zirconium scandium ruthenium carbide ZrScRu<sub>6</sub>C<sub>2</sub> in P4/mmm, m/n superlattice, m = 2, n = 2 | DFT-PBE | density 9.352 g/cm³ | mean distance to the nearest neighbour 2.199 Å | lattice constant a 4.082 Å | lattice constant c 16.34 Å | mean distance from Zr to its 12 nearest neighbours 2.879 Å | mean distance from Sc to its 12 nearest neighbours 2.895 Å
silver tantalum niobium oxide Ag<sub>2</sub>TaNbO<sub>6</sub> in R-3, m/n superlattice, m = 1, n = 1 | DFT-r2SCAN | density 8.011 g/cm³ | mean distance to the nearest neighbour 2.080 Å | lattice constant a 5.522 Å | lattice constant c 13.79 Å | mean distance from Ta to its 6 nearest neighbours 1.993 Å | mean distance from Nb to its 6 nearest neighbours 1.993 Å
intermetallic NiCu in P-3m1 | DFT-PBE | density 8.894 g/cm³ | mean distance to the nearest neighbour 2.498 Å | lattice constant a 2.516 Å | lattice constant c 8.328 Å | mean distance from Ni to its 12 nearest neighbours 2.514 Å
lithium silver gallium oxide LiAgGa<sub>2</sub>O<sub>4</sub> in P3m1, m/n superlattice, m = 2, n = 2 | DFT-PBEsol | density 5.510 g/cm³ | mean distance to the nearest neighbour 1.886 Å | lattice constant a 3.127 Å | lattice constant c 22.65 Å | mean distance from Ag to its 4 nearest neighbours 2.287 Å | mean distance from Li to its 4 nearest neighbours 1.938 Å
intermetallic ZrTi in P-6m2, m/n superlattice, m = 1, n = 1 | DFT-PBEsol | density 5.877 g/cm³ | mean distance to the nearest neighbour 3.002 Å | lattice constant a 3.057 Å | lattice constant c 4.857 Å | mean distance from Zr to its 12 nearest neighbours 3.029 Å | mean distance from Ti to its 12 nearest neighbours 3.029 Å
Fe<sub>4</sub>Sb<sub>2</sub>TeSe in P-6m2, m/n superlattice, m = 1, n = 1 | DFT-PBEsol | density 8.576 g/cm³ | mean distance to the nearest neighbour 2.494 Å | lattice constant a 3.910 Å | lattice constant c 9.850 Å | mean distance from Te to its 6 nearest neighbours 2.576 Å | mean distance from Se to its 6 nearest neighbours 2.546 Å
CuAu-ordered InGaSb<sub>2</sub>, m/n superlattice, m = 1, n = 1 | DFT-PBE | density 5.351 g/cm³ | mean distance to the nearest neighbour 2.754 Å | lattice constant a 4.544 Å | lattice constant c 6.434 Å | mean distance from In to its 4 nearest neighbours 2.848 Å | mean distance from Ga to its 4 nearest neighbours 2.722 Å
trigonal ordered In0.25Ga0.25Al0.5N in P3m1, SL with (m, n) = (1, 1) | DFT-PBEsol | density 5.144 g/cm³ | mean distance to the nearest neighbour 1.929 Å | lattice constant a 3.223 Å | lattice constant c 10.57 Å | mean distance from Ga to its 4 nearest neighbours 1.964 Å | mean distance from In to its 4 nearest neighbours 2.100 Å
MoWGe2Si2 in C2/m, 2 + 2 superlattice | DFT (LDA) | density 9.572 g/cm³ | mean distance to the nearest neighbour 2.610 Å | lattice constant a 7.961 Å | lattice constant b 4.580 Å | lattice constant c 9.158 Å | β of the conventional cell 90.00 °
intermetallic Ir<sub>2</sub>Cu<sub>3</sub>Ni<sub>3</sub> in P2/c, m/n superlattice, m = 2, n = 2 | DFT-PBE | density 12.51 g/cm³ | mean distance to the nearest neighbour 2.522 Å | lattice constant a 8.439 Å | lattice constant b 5.281 Å | lattice constant c 4.551 Å | β of the conventional cell 100.5 °
intermetallic PdPtBiSn in P3m1, m/n superlattice, m = 1, n = 1 | DFT-PBE | density 11.80 g/cm³ | mean distance to the nearest neighbour 2.788 Å | lattice constant a 4.258 Å | lattice constant c 5.640 Å | mean distance from Pd to its 8 nearest neighbours 2.839 Å | mean distance from Pt to its 8 nearest neighbours 2.823 Å
yttrium lutetium oxide YLuO<sub>3</sub> in P3m1, m/n superlattice, m = 1, n = 1 | DFT-PBE | density 7.833 g/cm³ | mean distance to the nearest neighbour 2.246 Å | lattice constant a 3.618 Å | lattice constant c 5.834 Å | mean distance from Y to its 7 nearest neighbours 2.367 Å | mean distance from Lu to its 7 nearest neighbours 2.342 Å
GaAlP2 in R3m | DFT-PBE | density 3.158 g/cm³ | mean distance to the nearest neighbour 2.382 Å | lattice constant a 3.894 Å | lattice constant c 38.13 Å | mean distance from P to its 4 nearest neighbours 2.384 Å
In<sub>2</sub>GaAs<sub>2</sub>Sb in P3m1 | DFT-PBEsol | density 5.558 g/cm³ | mean distance to the nearest neighbour 2.584 Å | lattice constant a 4.308 Å | lattice constant c 10.62 Å | mean distance from As to its 4 nearest neighbours 2.593 Å
CrMoNi6 in Pmm2, 1 + 1 superlattice | DFT-PBE | density 9.011 g/cm³ | mean distance to the nearest neighbour 2.492 Å | lattice constant a 4.162 Å | lattice constant b 5.026 Å | lattice constant c 4.405 Å | mean distance from Mo to its 12 nearest neighbours 2.545 Å
FeRuCo2Ni2 in Pm, 1 + 1 superlattice | DFT-PBE | density 9.372 g/cm³ | mean distance to the nearest neighbour 2.507 Å | lattice constant a 4.405 Å | lattice constant b 2.538 Å | lattice constant c 6.216 Å | β of the conventional cell 90.02 °
intermetallic CoPd in P-6m2, m/n superlattice, m = 1, n = 1 | DFT-PBEsol | density 10.77 g/cm³ | mean distance to the nearest neighbour 2.593 Å | lattice constant a 2.652 Å | lattice constant c 4.186 Å | mean distance from Co to its 12 nearest neighbours 2.623 Å | mean distance from Pd to its 12 nearest neighbours 2.623 Å
intermetallic MnNi<sub>3</sub>Al<sub>2</sub>Zn<sub>2</sub> in P4/mmm, m/n superlattice, m = 4, n = 4 | DFT-PBEsol | density 7.252 g/cm³ | mean distance to the nearest neighbour 2.477 Å | lattice constant a 2.789 Å | lattice constant c 24.47 Å | mean distance from Al to its 8 nearest neighbours 2.490 Å | mean distance from Zn to its 8 nearest neighbours 2.503 Å
Ti<sub>2</sub>HfSiS<sub>8</sub> in Pmmm, m/n superlattice, m = 1, n = 1 | DFT-PBEsol | density 3.999 g/cm³ | mean distance to the nearest neighbour 2.354 Å | lattice constant a 3.412 Å | lattice constant b 8.245 Å | lattice constant c 8.247 Å | mean distance from Hf to its 6 nearest neighbours 2.458 Å
molybdenum tungsten boride MoWB<sub>4</sub> in P-6m2, m/n superlattice, m = 2, n = 2 | DFT-PBEsol | density 9.865 g/cm³ | mean distance to the nearest neighbour 1.934 Å | lattice constant a 3.005 Å | lattice constant c 13.91 Å | mean distance from W to its 10 nearest neighbours 2.336 Å | mean distance from Mo to its 10 nearest neighbours 2.330 Å
Ti2PI in P-6m2 | DFT-PBE | density 5.572 g/cm³ | mean distance to the nearest neighbour 2.605 Å | lattice constant a 3.510 Å | lattice constant c 7.085 Å | mean distance from I to its 6 nearest neighbours 2.891 Å
In4Sb3As in Cm | DFT-PBE (remark: doubtful) | density 5.374 g/cm³
SnGeSi2O8 in Pm, 2 + 2 superlattice | DFT-PBEsol | density 5.598 g/cm³ | mean distance to the nearest neighbour 1.833 Å | lattice constant a 8.754 Å | lattice constant b 2.868 Å | lattice constant c 8.875 Å | β of the conventional cell 90.17 °
intermetallic Ag<sub>5</sub>CuInSn in Pmm2, m/n superlattice, m = 1, n = 1 | DFT-PBE | density 9.409 g/cm³ | mean distance to the nearest neighbour 2.917 Å | lattice constant a 4.732 Å | lattice constant b 5.995 Å | lattice constant c 5.203 Å | mean distance from Sn to its 12 nearest neighbours 2.966 Å
Pd<sub>2</sub>SiGe in P2<sub>1</sub>/c, m/n superlattice, m = 2, n = 2 | DFT-r2SCAN | density 8.410 g/cm³ | mean distance to the nearest neighbour 2.460 Å | lattice constant a 6.911 Å | lattice constant b 6.285 Å | lattice constant c 5.701 Å | β of the conventional cell 90.05 °
HgZnSiS4 in I-4 | DFT-PBEsol | density 4.721 g/cm³ | mean distance to the nearest neighbour 2.234 Å | lattice constant a 5.155 Å | lattice constant c 11.18 Å | mean distance from S to its 3 nearest neighbours 2.346 Å
InGa<sub>3</sub>As<sub>2</sub>P<sub>2</sub> in Pm | DFT-PBEsol | density 4.922 g/cm³ | mean distance to the nearest neighbour 2.412 Å | lattice constant a 6.574 Å | lattice constant b 3.975 Å | lattice constant c 6.917 Å | β of the conventional cell 90.11 °
W4SeTe7 in Pm | rev-vdW-DF2 | density 9.492 g/cm³ | mean distance to the nearest neighbour 2.690 Å | lattice constant a 6.069 Å | lattice constant b 3.506 Å | lattice constant c 14.04 Å | β of the conventional cell 90.04 °
Si<sub>6</sub>GeCSn<sub>4</sub> in P-4m2, m/n superlattice, m = 1, n = 1 | DFT-PBEsol | density 4.473 g/cm³ | mean distance to the nearest neighbour 2.407 Å | lattice constant a 3.969 Å | lattice constant c 17.16 Å | mean distance from Ge to its 4 nearest neighbours 2.411 Å | mean distance from C to its 4 nearest neighbours 2.144 Å
InAl3As2P2 in Pmm2, 2 + 2 superlattice | DFT-r2SCAN | density 3.697 g/cm³ | mean distance to the nearest neighbour 2.426 Å | lattice constant a 4.013 Å | lattice constant b 8.036 Å | lattice constant c 11.35 Å | mean distance from As to its 4 nearest neighbours 2.489 Å
In<sub>2</sub>SbAs in P3m1, m/n superlattice, m = 4, n = 4 | DFT-PBE | density 5.361 g/cm³ | mean distance to the nearest neighbour 2.752 Å | lattice constant a 4.528 Å | lattice constant c 29.75 Å | mean distance from Sb to its 4 nearest neighbours 2.833 Å | mean distance from As to its 4 nearest neighbours 2.727 Å
zinc cadmium selenide ZnCdSe<sub>2</sub> in P3m1 | DFT-PBE | density 5.230 g/cm³ | mean distance to the nearest neighbour 2.538 Å | lattice constant a 4.207 Å | lattice constant c 6.954 Å | mean distance from Zn to its 4 nearest neighbours 2.529 Å